According to r²SCAN, Mg10Pd9Au2 in I4/mmm (face: (0 0 1), rich: Mg) has a surface energy of the lowest termination of (001) where Mg is richest of 1.02 J/m².